Calculated properties

zinc blende GaN with Li on 8.33% of the cation sites and Nb on 8.33% of the cation sites, stress-free, one quasi-random Ga40Li4Nb4N48 cell by HSE06 on r2SCAN+rVV10 geometries (remark: this method missed its lab check) -> calculated E<sub>gap</sub> (counting any defect levels) 1.69 eV